First-principles data

Calculations on tetragonal TaVSn<sub>2</sub> [I4mm, tetragonal] (at 1 GPa) with AM05 yield a density of states within about 0.2 eV of the Fermi level of 0.829 states/eV per atom and a mean Fermi velocity of 3.210 10⁵ m/s.

Calculations on L12 NbIr<sub>3</sub> (+1% uniaxial strain along [110]) with rev-vdW-DF2 yield a density of states within about 0.2 eV of the Fermi level of 0.413 states/eV per atom, a mean Fermi velocity of 5.946 10⁵ m/s, an energy relative to the unstrained cell of 2.406 meV/atom and a uniaxial stress, positive in tension of 5.162 GPa.

Calculations on tetragonal Ag<sub>8</sub>In [I4/mmm, tetragonal] with mBEEF yield a density of states within about 0.2 eV of the Fermi level of 0.273 states/eV per atom.

Calculations on orthorhombic Ru<sub>3</sub>PtAl<sub>4</sub> [Pmmm, orthorhombic] with BLYP yield a density of states within about 0.2 eV of the Fermi level of 0.508 states/eV per atom.